Sc2CuSi (space group P21/m) by r²SCAN → compression modulus 95 GPa